First-principles data

Si-I, substitutional carbon neighboring interstitial cobalt, charge 0, spin 1/2, about C2v symmetry, nucleus: Si with 4 Si at 2.35 to 2.46 Å and 1 Co at 2.66 Å, 2.66 Å from the atom with the most spin, mean of 4 alike by DD-PBE0 on HSE06 geometries => ∫(ρ↑ − ρ↓) dV over the atom's Voronoi cell -0.008 electrons
GaAs (space group No. 216), three-layer (111) twin lamella, both interfaces combined by HSE06 on r²SCAN geometries (remark: not checked against measurements) => fault energy per unit area 42.9 mJ/m²
a-Al2O3 on a-InGa3Zn2O8, Ga atom (bonded to 5 O at 1.94 to 2.06 Å; 0.7 Å into the amorphous Al2O3 from the interface) in a stack by HSE06 (remark: one small model of the interface) => ground-state intrinsic atomic orbital (IAO) charge on the gallium atom 1.15 e
clean C54 TiSi2(001) surface, C atom (bonded to 3 H and C; one of 2 alike) of intact adsorbed iPrOH, adsorbed at an areal density of 0.64/nm² by PBEsol ΔSCF on r²SCAN+rVV10 geometries (remark: its lab check passed, but had no case like this; the thin slab distorts; the surface is metastable, as it has a lower form; the hole is probably overscreened in this small cell) => binding energy of the C 1s photoemission line (zero at the Fermi level, calibrated using one measured line) 286.06 eV
W (space group No. 229), relaxed [111] tensile loading at a fixed hydrostatic pressure of 8 GPa, with the pressurized crystal as the stress and strain reference by r²SCAN (remark: not checked against measurements) => theoretical tensile strength, taken at the first true-stress peak 47.3 GPa, critical engineering strain εc at peak tensile stress 25 %
(110) ZnF2 surface, reaction Zn(py)2* + 2 F* → Zn vacancy + ZnF2(py)2(g) (py = pyridine) at a top Zn atom (originally bonded to 5 F), periodic surface cell, 1.65 nm² in area by r²SCAN+rVV10 (remark: not checked against measurements; a state may be metastable) => energy cost of releasing the etch product from the surface into the gas phase 4.18 eV
low-density amorphous InGaZnO4 (5.53 g/cm³), Zn atom (neighbours O at 1.89, 1.99 and 2.00 Å; H at 1.63 Å; nearest metal Zn at 2.77 Å; 1.63 Å from the defect) at interstitial H (charge -1; as H on metal; nearest metals Zn at 1.6 Å, Zn at 1.7 Å, Zn at 2.5 Å, Zn at 2.9 Å and Zn at 3.1 Å) by HSE06 ΔSCF on r²SCAN geometries (remark: not checked against measurements; a learned potential made the glass; usually not the lowest form at this charge; includes a lasting rearrangement of the glass; without the cell's charged background, about 0.2 eV higher per unit of positive charge) => Zn 2p core-level binding energy shift relative to the Zn average in the defect-free film 0.12 eV
β-Ga2O3, carbon incorporated on the oxygen sublattice, O site surrounded by 3 Ga atoms averaging 1.87 Å away, m_tot(q = +2) = 0 μB, m_tot(q = +1) = 1 μB, q = +2 not in its ground-state configuration by HISS (remark: one charge is never the lowest (negative U); this method missed its lab check) => (+2/+1) thermodynamic transition level above the valence band edge 2.04 eV, (+2/+1) thermodynamic transition level below the conduction band edge 3.35 eV
α-quartz SiO2 (space group P3221), F on O's site next to P on Si's site, charge +1, spin 1/2, about C1 symmetry, nucleus: P with 3 O at 1.53 to 1.55 Å, part of the defect and with the most spin by HSE06 (remark: this charge is never the stable one; the isotropic part lacks core polarization) => eigenvalue of A(³¹P) closest to zero 2711 MHz, middle principal phosphorus-31 HFC value by magnitude 2712 MHz, ³¹P HFC Azz (principal value of largest magnitude) 3265 MHz
c-BAs, sodium incorporated on the boron sublattice, each chemical potential set to the energy per atom of the pure element by r²SCAN with HSE06 band edges (remark: not converged with the cell's size; not checked against measurements) => E_form (EF at midgap) 4.67 eV, energetically most favorable charge state, Fermi level halfway between VBM and CBM 0.00 e
bare Ru(0001), ordered monolayer of the phosphonic acid C11H25O3P (R-PO(OH)2 → RPO3H* + ½ H2, R = undecyl), 4.54 molecules per nm², 2 per cell by optB88-vdW on rev-vdW-DF2 geometries (remark: not checked against measurements) => grafting energy per molecule from the vapour onto the ungrafted surface (favourable when negative) -3.38 eV
(100) slab of the tetragonal P42/nmc polymorph of Hf0.5Zr0.5O2 between short-circuited Mo(110) capacitor plates, 8 cation planes thick, ordered alloy, clamped to the polar phase's lattice, pseudocubic indices, fourfold axis in the plane along the polar phase's long axis, bcc Mo strained to fit the film, abrupt single-domain model, at the wider of its two interfaces by r²SCAN+rVV10 (remark: not checked against measurements) => number of contacts per unit area between film Hf and electrode Mo atoms 13.9 per nm², shortest contact distance between film Hf and electrode Mo atoms 3.01 angstrom, average Hf(film)–Mo(electrode) contact distance 3.38 angstrom